First-principles data

GGA-PBE run on NaCl-type BaTe, (110) surface, 22.6 Å thick film finished: VBM depth below vacuum = 3.96 eV [measured: BaTe (cubic, Fm-3m): ionisation energy 4.8 eV (298 K, photoelectric threshold)]
GGA-PBEsol run on trigonal Nb2C (P-3m1, No. 164), (11-20) surface, 6.2 Å thick film finished: E_vac − EF = 3.45 eV